{"formula": "m-HfO2", "case": "La_Hf–Si_Hf complex, defect charge of -1", "xc": "r2SCAN meta-GGA", "remark": "such values missed their lab check", "initial-state ΔEB(O 1s), defective minus perfect crystal, for a single atom 1.4 Å from the defect centre (lower signed value of 2 site types there) [eV]": 0.06, "initial-state ΔEB(O 1s) w.r.t. perfect crystal (one atom at r = 1.4 Å from defect center, higher-valued of 2 site types at this r) [eV]": 0.19, "initial-state O 1s core-level shift ΔEB with respect to the perfect crystal for the atom at 2.4 Å from the defect centre [eV]": 0.32, "initial-state ΔEB(O 1s), defective minus perfect crystal, for a single atom 2.7 Å from the defect centre (lower signed value of 2 site types there) [eV]": -0.59, "initial-state ΔEB(O 1s) w.r.t. perfect crystal (one atom at r = 2.7 Å from defect center, higher-valued of 2 site types at this r) [eV]": -0.24, "initial-state ΔEB(O 1s), defective minus perfect crystal, for a single atom 3.0 Å from the defect centre (lower signed value of 2 site types there) [eV]": -0.72}